Simulation summary

Ti6Co5Ir [Immm, No. 71]; SOGGA (remark: doubtful: it includes the strain energy of another functional's geometry); formation energy: -0.48 eV per atom
TaIr2Ga [I4/mmm, No. 139]; DFT-PBEsol; formation energy: -0.59 eV per atom
VRh3 [P6_3/mmc, No. 194]; r2SCAN+rVV10; formation energy: -0.43 eV per atom
Mn4Fe3CoAl4 [I4mm, No. 107]; DFT-r2SCAN (remark: doubtful: the cell isn't fully relaxed); formation energy: -0.20 eV per atom
FeCo2Si2 [Pmma, No. 51]; OFR2 (remark: doubtful: it includes the strain energy of another functional's geometry); formation energy: -0.38 eV per atom
ordered W0.5Mo0.5Pt2 [P4/mmm, No. 123]; DFT-HSE06 (remark: doubtful: it includes the strain energy of another functional's geometry); formation energy: -0.35 eV per atom
CoCuSn2 [P-6m2, No. 187]; DFT-r2SCAN; formation energy: 0.09 eV per atom
Na2Li2ZrS3O [Cm, No. 8]; MACE-MPA-0+D3(BJ) (machine-learned potential); formation energy: -1.73 eV per atom
CsKCuBrCl6 [I-4m2, No. 119]; TM; formation energy: -1.11 eV per atom
CaOBr [C2/m, No. 12]; rVV10; formation energy: -2.25 eV per atom
ilmenite-type CaSnO3; optB86b-vdW (remark: doubtful: it includes the strain energy of another functional's geometry); formation energy: -2.49 eV per atom
B7N4P3 [Cm, No. 8]; r2SCAN+D3(BJ); formation energy: -0.44 eV per atom